O-terminated diamond(001)/ScSe interface
functional: DFT-r2SCAN
interface energy: -5.04 J/m²

Ge(110)/ZrGa₂ interface
functional: DFT-r2SCAN
interface energy: 0.73 J/m²